Calculations on hexagonal ZrTa₂C [P6₃/mmc] with HSE yield a DOS within ~0.2 eV of EF of 0.707 states/eV per atom.